Q: What does r2SCAN give for MnFe5Si4 in C2/m?
A: The rigidity modulus is 163 GPa and the E is 402 GPa.

Q: What does r²SCAN+U give for CaCo7Al16O32 in No. 215?
A: The rigidity modulus is 90 GPa and the E is 236 GPa.

Task: estimate the r²SCAN+rVV10 result for Ca2Ni3 in No. 164.
Answer: formation energy per atom -0.06 eV atom⁻¹

Task: estimate the r2SCAN result for the (100) surface plane of TiRuO4 in No. 65.
Answer: workfunction 5.73 eV